Simulation summary

Crystal; Case; Theory; Remark; IR band intensity per simulation cell (electric field along the surface normal) [km/mol]
Si(001)-(2×1) surface terminated with hydrogen except at the reaction site; band of the bend of OH bonded to Ge (one mode per cell) at the reacting site after the step H2O(g) → OH* + H* (at the two atoms of one dimer (bare Ge and bare Ge)), 2.4 nm² surface cell; DFT (PBEsol); "not checked against measurements; the product may have lower forms"; 34
alpha-cristobalite SiO2(101) with mixed OSiMe3/OH termination (2.4 and 2.4 groups/nm², respectively); band of the antisymmetric C-H stretch of CH3 bonded to Si (24 modes per cell), 1.6 nm² surface cell; r2SCAN+rVV10; "not checked against measurements; one of several forms of this termination"; 40